Crystal; Symmetry; Case; Method; Remark; Result
SiH2Br2* → SiH2Br* + Br* on W(110); -; -; RPBE//rev-vdW-DF2; not checked against measurements; reaction energy at infinite separation of the adsorbed species -1.05 eV
the reaction CH3O* → HCHO* + H* on Si-terminated C49-TiSi2(021) (axes a < c < b); -; -; rev-vdW-DF2; -; "TS C···H distance (bond cleavage) 1.59 Å; ν_imag of the transition state (magnitude, slab frozen) 753 cm^-1; net Bader charge of the adsorbate at the transition state -1.44 e; zero-point vibrational energy correction to the forward reaction barrier -0.17 eV"
NbReSi; Ima2; r2SCAN structure, axes c < a < b; r2SCAN with spin–orbit coupling + Boltzmann transport with a constant mean free path; not checked against measurements; "three-axis-averaged transverse orbital Δρ/ρ(0) at Bℓ = 100 T nm (ℓ the mean free path) 2.6 %; three-axis-averaged transverse orbital Δρ/ρ(0) at Bℓ = 1000 T nm (ℓ the mean free path) 66 %; longitudinal orbital MR (three-axis average, field × mean free path = 100 T nm) 0.88 %; longitudinal orbital MR (three-axis average, field × mean free path = 1000 T nm) 17 %"
rutile germanium dioxide; -; Ti_Ge defect; r2SCAN meta-GGA; this charge state isn't settled; "d_NN(Ti–O) at q = +1 1.84 Å; off-center displacement of Ti (charge state +1) 0.15 Å"
the gas-phase reaction TaF4(NiPr2) → TaF4(NHiPr) + propene; -; -; transition-state theory on CCSD(T)//PBE0-D3(BJ); not checked against measurements; "base-10 logarithm of the high-pressure limiting rate constant (in s⁻¹) at 200 °C -13.9; base-10 logarithm of the high-pressure limiting rate constant (in s⁻¹) at 300 °C -9.0; base-10 logarithm of the high-pressure limiting rate constant (in s⁻¹) at 400 °C -5.6"
SiH4 adsorbed on Ir(111)-(2×2)-O with 0.25 ML O in fcc hollows; -; coverage 0.98 per nm², intact; vdW-DF2; "not checked against measurements; at best metastable, as a reacted form is lower in r2SCAN+rVV10"; binding energy to the surface (negative if bound) -0.42 eV
gaseous C6F5⁺; -; singlet, cation of: pentafluorophenyl radical; PBE0-D3(BJ)//ωB97X-D3(BJ); a ground state's spin is unsure; relative electronic energy of the triplet (singlet = 0) 0.02 eV
α-cristobalite SiO2(101) with 4.9 single silanols per nm²; -; "N atom (in C10H23MoN3; bonded to C and Mo; accepting an H bond from O; one of 2 alike) of the adsorbed product of the step O-Mo(NtBu)2(NMe2)* + O → O-Mo(NtBu)2(NMeCH2)* + OH (earlier: Mo(NtBu)2(NMe2)2 binds at O-H and loses NMe2 as HNMe2), coverage 0.61 per nm²"; HSE06 ΔSCF on r2SCAN+rVV10 geometries; "not checked against measurements; the product may have lower forms"; core-level N 1s binding-energy shift (relative to N bonded to C and Mo in gaseous Mo(NtBu)2(NMe2)2) 0.45 eV
pseudomorphic Ru on Ir(110); -; 3 monolayers; r2SCAN+rVV10; -; "electron work function 4.47 eV; closest film–substrate contact to Ir, first film layer 2.69 Å; net atomic charge from Bader analysis, per first-layer atom 0.20 e; absolute value of the Hirshfeld-projected spin moment per atom, top layer 0.18 Bohr magnetons; surface-layer d-band centre with respect to the Fermi level -1.52 eV"
gold (Au); Fm-3m; N diffusing interstitially, path: the lowest for long-range travel; r2SCAN meta-GGA; the same calculation in PBEsol missed its lab check; "pressure derivative of the migration barrier, dE_m/dP -0.3 Å^3; strain derivative of the migration barrier for biaxial strain in the (111) plane (tensile positive), minimum over orientations -51 meV/%; strain derivative of the migration barrier for biaxial strain in the (111) plane (tensile positive), maximum over orientations 19 meV/%; strain derivative of the migration barrier for uniaxial stress along [100] (tensile strain positive) 0 meV/%"
β-MgPd3; Pm-3m; -; r2SCAN meta-GGA; not checked against measurements; "G/A (ballistic) across (001) 0.875 ×10¹⁵ S/m²; G/A (ballistic) across (110) 0.921 ×10¹⁵ S/m²; G/A (ballistic) across (111) 0.928 ×10¹⁵ S/m²; ballistic conductance per area, mean over all planes 0.909 ×10¹⁵ S/m²"
gas-phase dissociation MoCl2(PMe3) → MoCl2 + PMe3; -; -; B2GP-PLYP-D3(BJ)//ωB97X-D3(BJ); not checked against measurements; dissociation energy at 0 K 1.93 eV
Ta3Al2C; P4132; r2SCAN structure; HSE06 + Boltzmann transport with a constant mean free path; the same calculation in r2SCAN missed its lab check; "1/(e·abs(mean R_H)) at 295 K 0.376 ×10²² cm⁻³; Hall mobility per nanometre of carrier mean free path (T = 295 K) 4.70 cm²/Vs"
gaseous GaFI; -; name: fluoroiodogallium; CCSD(T)//ωB97X-D3(BJ); "not checked against measurements; probably a little low, as the bonds to iodine come out too short"; "vertical EA 2.48 eV; vertical electron detachment energy of the anion 3.45 eV"
rock salt GaN with Mg on 16.7% of the cation sites and Zr on 16.7% of the cation sites; -; stress-free, one quasi-random Ga32Mg8Zr8N48 cell; r2SCAN+rVV10; -; "ECN(N) 5.8; d_mean(N), bond length 2.148 Å"
amorphous oxide with a metal composition of In:Ga:Zn = 2:2:1; -; Ga atom (bonded to 4 O at 1.81 to 1.88 Å) (the higher in coupling of 2 such), defect-free, quenched sample 6; r2SCAN with semicore states; "such values missed their lab check; a learned potential made the glass; the sign means little, as η is near 1"; gallium-71 quadrupolar coupling C_Q -14.9 MHz